When Ba2V3O9 [P21] (uniaxial [001] strain of +1.5%) is calculated with HSEsol, the max. atomic spin moment ms is 0.772 μB.